Compound, Case, Functional, Remark, Result
β-Si3N4(0001) functionalized with NH2 at 6.0/nm² and NH at 6.0/nm², "band of the symmetric C-H stretch of CH3 bonded to N (one mode per cell) at the reacting site after the step N-H* + SiMe2(NMe2)2 → N-SiMe(NMe2)2* + CH4, lateral cell size 1.5 nm²", rev-vdW-DF2, not checked against measurements; the product may have lower forms, "infrared intensity (per cell, field normal to the surface) 40 km/mol"
H-terminated Si(001)-(2×1), "band of the rock of BH2 bonded to two Si (one mode per cell) at the reacting site after the step BH3(g) + H* → BH2* + H2(g) (at a surface Si atom), lateral cell size 2.4 nm²", PBEsol, "not checked against measurements; the product may have lower forms; rough, from few k-points", "infrared intensity (per cell, summed over both in-plane directions) 55 km/mol"